{"compound": "triclinic Pd7Pt3", "space_group": "#2", "system": "Ag replacing Pd (site 1 of 4), substituted fraction x = 1/21", "method": "PBEsol", "density of states within about 0.4 eV of the Fermi energy [states/eV per atom]": 1.569}
{"compound": "cubic PbCd3S4", "space_group": "#221", "method": "SCAN+rVV10", "density of states within about 0.4 eV of the Fermi energy [states/eV per atom]": 0.105, "mixing energy relative to PbS and CdS in the Fm-3m structure [meV per atom]": 59.53}
{"compound": "Nb3VTe8", "system": "sheet", "method": "PBEsol", "remark": "not the ground state", "density of states within about 0.4 eV of the Fermi energy [states/eV per atom]": 0.661, "spin polarization ratio near the Fermi energy [%]": -2.17, "largest local spin magnetic moment μ_spin [Bohr magnetons]": 1.144}
{"compound": "PtCoO2", "space_group": "R-3m", "system": "Ca substituting for Pt, 7.69% Ca", "method": "HSE06", "density of states within about 0.4 eV of the Fermi energy [states/eV per atom]": 0.054}
{"compound": "rhombohedral Sc8As3SeS4", "space_group": "#166", "method": "HISS", "density of states within about 0.4 eV of the Fermi energy [states/eV per atom]": 0.317}
{"compound": "tetragonal Y2La2O", "space_group": "#123", "method": "HLE17", "density of states within about 0.4 eV of the Fermi energy [states/eV per atom]": 1.628}
{"compound": "hexagonal Ni7Pd3", "space_group": "#187", "system": "Fe replacing Ni (site 2 of 4), 14.3% Fe substitution", "method": "PBEsol+SOC", "density of states within about 0.4 eV of the Fermi energy [states/eV per atom]": 1.484, "net magnetic moment of the simulation cell (spin only) [Bohr magnetons]": 7.187, "largest local spin magnetic moment μ_spin [Bohr magnetons]": 2.589, "maximum on-site orbital magnetic moment (absolute value) [Bohr magnetons]": 0.075}
{"compound": "tetragonal Pd6YCa", "space_group": "#123", "method": "HSE03", "density of states within about 0.4 eV of the Fermi energy [states/eV per atom]": 0.429}
{"compound": "rhombohedral Al2AsSb", "space_group": "#166", "system": "neutral Al monovacancy, supercell size: 28 atoms", "method": "r2SCAN", "density of states within about 0.4 eV of the Fermi energy [states/eV per atom]": 0.302}
{"compound": "tetragonal PbTe3", "space_group": "#129", "method": "LAK", "density of states within about 0.4 eV of the Fermi energy [states/eV per atom]": 0.455}
{"compound": "Ni5GaSe8", "space_group": "I-4m2", "system": "P substituting for Se (next to 1 Ga and 3 Ni), 1 in 16", "method": "optB88-vdW", "density of states within about 0.4 eV of the Fermi energy [states/eV per atom]": 0.614}
{"compound": "Pd9Cu2Zn", "space_group": "P4/mmm", "system": "neutral H interstitial, 48-atom cell", "method": "PBEsol", "density of states within about 0.4 eV of the Fermi energy [states/eV per atom]": 0.883}
{"compound": "In3S4", "space_group": "I41/amd", "system": "W substituting for In (6-fold site), 1 in 12", "method": "N12", "density of states within about 0.4 eV of the Fermi energy [states/eV per atom]": 0.299}
{"compound": "orthorhombic RhSc3", "space_group": "#62", "method": "HSE06", "density of states within about 0.4 eV of the Fermi energy [states/eV per atom]": 0.597}
{"compound": "trigonal ZnMgSr", "space_group": "#157", "method": "r2SCAN", "density of states within about 0.4 eV of the Fermi energy [states/eV per atom]": 0.748}
{"compound": "tetragonal Ti6ZrN7", "space_group": "#139", "system": "Cl replacing N (site 1 of 4), 7.14% Cl substitution", "method": "r2SCAN", "density of states within about 0.4 eV of the Fermi energy [states/eV per atom]": 0.412}
{"compound": "NiBi2O6", "space_group": "Pnnm", "system": "neutral Ni vacancy, 36-atom cell", "method": "r2SCAN", "density of states within about 0.4 eV of the Fermi energy [states/eV per atom]": 0.229}
{"compound": "trigonal Ti8C3P2N3", "space_group": "#164", "system": "S replacing P, 25% S substitution", "method": "HSE12s", "density of states within about 0.4 eV of the Fermi energy [states/eV per atom]": 0.236}
{"compound": "Sc3CoAl3Sn2", "space_group": "P31m", "system": "neutral C interstitial, 27-atom cell", "method": "r2SCAN", "density of states within about 0.4 eV of the Fermi energy [states/eV per atom]": 0.409}
{"compound": "hexagonal Al2Fe6B", "space_group": "#189", "system": "neutral B-on-Al antisite defect, supercell size: 27 atoms", "method": "r2SCAN", "density of states within about 0.4 eV of the Fermi energy [states/eV per atom]": 0.473, "spin polarization ratio near the Fermi energy [%]": -50.51, "net magnetic moment of the simulation cell (spin only) [Bohr magnetons]": 43.88, "largest local spin magnetic moment μ_spin [Bohr magnetons]": 2.731}
{"compound": "cubic Bi4Pt3La3", "space_group": "#220", "method": "LDA (VWN)", "density of states within about 0.4 eV of the Fermi energy [states/eV per atom]": 0.796}
{"compound": "rhombohedral Sn2Si7C", "space_group": "#160", "method": "N12", "density of states within about 0.4 eV of the Fermi energy [states/eV per atom]": 0.110}
{"compound": "layered perovskite RuSr2O4", "system": "Cl replacing O (next to 1 Ru), substituted fraction x = 1/20", "method": "r2SCAN", "density of states within about 0.4 eV of the Fermi energy [states/eV per atom]": 0.469}
{"compound": "NbWMoSe6", "space_group": "Cm", "system": "Bi substituting for Se (site 3 of 6), 1 in 18", "method": "HSE06+D3(BJ)", "density of states within about 0.4 eV of the Fermi energy [states/eV per atom]": 0.257}